crystal  symmetry  theory  lowest optical phonon at the zone centre (negative if imaginary) [cm⁻¹]
MnNiSi4  P4/mmm  MACE-MPA-0 (machine-learned potential)  87.73
Pb2Sn2STe3  Pmmm  PET-OMAD-S (machine-learned potential)  -81.90